DFT results

At the PET-OMat-S+D3(BJ) (machine-learned potential) level, chalcopyrite ZnGeP2(110) surface (3.9 Å thick layer) shows a surface energy of 0.87 J/m².
According to GGA-PBE, the (110) surface of FeNiZnSn (P4mm) (6.4 Å film) has a surface energy of 0.72 J/m².
At the r²SCAN level, orthorhombic MnP(100) surface (Pnma, no. 62) (5.2 Å thick layer) (remark: doubtful: it includes the strain energy of another functional's geometry) shows a surface energy of 2.71 J/m².
According to LDA, bct Sn(110) surface (I4/mmm, no. 139) (5.0 Å thick layer) (remark: doubtful) has a surface energy of 0.38 J/m². In experiments on Sn (I41/amd), the mean surface energy is 0.68 J/m² (solid at melting point).
At the GGA-PBE level, trigonal LaYO3(11-20) surface (P-3m1, no. 164) (3.8 Å thick layer) (remark: doubtful: it includes the strain energy of another functional's geometry) shows a surface energy of 0.98 J/m².
At the GGA-PBEsol level, hexagonal TaNbC2(11-20) surface (P-6m2, no. 187) (7.4 Å thick layer) shows a surface energy of 2.53 J/m².
At the GGA-PBE level, rhombohedral AgAl(11-20) surface (R-3m, no. 166) (5.9 Å thick layer) shows a surface energy of 0.79 J/m².
According to LDA, the (11-20) surface of layered hexagonal AlN (P63/mmc) (8.3 Å film) (remark: doubtful: it includes the strain energy of another functional's geometry) has a surface energy of 2.36 J/m².
At the LDA level, tetragonal CuAuSn(001) surface (I4/mmm, no. 139) (12.8 Å thick layer) shows a surface energy of 1.05 J/m².
At the PET-OMat-S (machine-learned potential) level, rhombohedral Lu2S3(0001) surface (R-3c, no. 167) (12.0 Å thick layer) shows a surface energy of 0.27 J/m².
According to GGA-PBE, the (10-10) surface of HfZrC2 (R-3m) (4.7 Å film) (remark: doubtful: it includes the strain energy of another functional's geometry) has a surface energy of 3.98 J/m².
According to GGA-PBE, hcp Ag(0001) surface (P63/mmc, no. 194) (7.2 Å thick layer) has a surface energy of 0.77 J/m². In experiments on Ag (Fm-3m), the mean surface energy is 1.14 J/m² (crystal-vapour).
According to MEAM (force field), the (11-20) surface of MgAl2 (P-3m1) (7.4 Å film) has a surface energy of 0.72 J/m².
At the EAM (force field) level, tetragonal Fe2CoPd(110) surface (P4/mmm, no. 123) (7.8 Å thick layer) shows a surface energy of 1.74 J/m².
At the r²SCAN level, orthorhombic Mg2CdZnO4(010) surface (Amm2, no. 38) (12.0 Å thick layer) shows a surface energy of 1.05 J/m².
According to GGA-PBE, zinc-blende GaP(110) surface (F-43m, no. 216) (7.7 Å thick layer) has a surface energy of 0.73 J/m². When it is measured, the surface energy is 1.9 J/m² (zinc-blende, (110) face).
At the PET-OMat-S (machine-learned potential) level, the (110) surface of Au (Fm-3m) (17.3 Å film) shows a surface energy of 0.84 J/m². In the lab, Au (Fm-3m) shows a mean surface energy of 1.41 J/m² (at melting point, in vacuum, zero creep).
According to MACE-MPA-0 (machine-learned potential), NaCl-type LuBi(001) surface (12.3 Å thick layer) has a surface energy of 0.42 J/m².
At the GGA-PBEsol level, tetragonal MnAuZn2(110) surface (P4/mmm, no. 123) (7.8 Å thick layer) shows a surface energy of 1.47 J/m².
At the GGA-PBEsol level, the (001) surface of TaW2 (Fmmm) (6.8 Å film) shows a surface energy of 3.62 J/m².
According to GGA-PBEsol, trigonal Cd2SeTe(11-20) surface (P3m1, no. 156) (6.7 Å thick layer) has a surface energy of 0.27 J/m².
At the PET-OMat-S+D3(BJ) (machine-learned potential) level, ilmenite CdSnO3(11-20) surface (R-3, no. 148) (8.2 Å thick layer) shows a surface energy of 1.30 J/m².
According to GGA-PBE, hexagonal InCu2Sb(11-20) surface (P-6m2, no. 187) (8.4 Å thick layer) has a surface energy of 0.77 J/m².
At the GGA-PBE level, C49 HfSi2(001) surface (7.3 Å thick layer) shows a surface energy of 1.49 J/m².
According to PET-OMat-S (machine-learned potential), a (001) slab of clinosafflorite (CoAs2) (5.3 Å thick layer) has a surface energy of 0.75 J/m².
According to optB86b-vdW, rhombohedral Al2S3(0001) surface (R-3c, no. 167) (8.2 Å thick layer) (remark: doubtful: it includes the strain energy of another functional's geometry) has a surface energy of 0.30 J/m².
At the PET-OMat-S (machine-learned potential) level, tetragonal Pb3Se2Te(110) surface (I4/mmm, no. 139) (12.5 Å thick layer) shows a surface energy of 0.10 J/m².
At the MACE-MPA-0 (machine-learned potential) level, orthorhombic MnFeB2(100) surface (Pmn21, no. 31) (8.9 Å thick layer) shows a surface energy of 2.77 J/m².
At the GGA-PBEsol level, the (010) surface of ScInN2 (C2/m) (8.1 Å film) shows a surface energy of 2.29 J/m².
At the vdW-DF level, clinopyroxene MgGeO3(001) surface (C2/c, no. 15) (7.7 Å thick layer) (remark: doubtful: it includes the strain energy of another functional's geometry) shows a surface energy of 1.35 J/m².
At the GGA-PBE level, hexagonal ZrMoN2(11-20) surface (P-6m2, no. 187) (9.0 Å thick layer) shows a surface energy of 1.44 J/m².
At the GGA-PBEsol level, tetragonal MgZnF4(100) surface (P-421m, no. 113) (7.1 Å thick layer) shows a surface energy of 0.80 J/m².